Simulation summary

Compound; Symmetry; Case; Functional; Result
cubic PdAu7; Fm-3m, no. 225; (211) surface; r2SCAN+rVV10; surface energy 1.48 J/m²
CdIn2GeN4; Pmn21; neutral N vacancy; r2SCAN meta-GGA; change of the net moment by a vacancy 0.00 μB
tetragonal Cu4Hg8PtGa3S16; I-4, no. 82; -; r2SCAN meta-GGA; "density 6.54 g/cm³; energy above competing phases 70 meV/atom; cohesive energy 2.90 eV/atom"
triclinic Ca2AlSnSi2O9F; P1, no. 1; -; HSE06 hybrid DFT; computed band gap 5.72 eV